DFT results

DFT (PBEsol) run on rutile TiO2, (110) film at -3% biaxial strain, space group Imma (remark: not checked against measurements; functionals give different space groups) finished: strain energy relative to the unstrained cell = 104.0 meV per formula unit, in-plane stress (σ_xx + σ_yy)/2 (tensile positive) = -18.1 GPa
transition-state theory on HSE06-D3(BJ)//r²SCAN+rVV10 run on (0001)-oriented β-Si3N4 surface functionalized with chlorine at 6.0 atoms/nm² and NH at 6.0 groups/nm², reaction Cl* + aniline → NHPh* + HCl, supercell area 1.50 nm², p_gas = 10 Pa (remark: r2SCAN+rVV10 missed its lab check on sticking probabilities) finished: Arrhenius activation energy of the reaction from the adsorbed state at 250 °C = 1.79 eV, log10 of the surface reaction rate constant relative to the adsorbed state, k in s⁻¹, T = 250 °C = -6.7, decadic logarithm of the reverse reaction rate constant, k in s⁻¹, at 250 °C = -3.2, lg of the reactive collision probability at the surface at 250 °C = -19.7